Crystal, Symmetry, Case, Theory, Site-averaged W 4f7/2 BE (initial-state approximation) [eV], Initial-state ΔE_B of W 4f7/2 (max − min over sites) [eV]
LiO6TiWZn, #146, element: W, "r²SCAN, initial state alone", 34.17, 0.00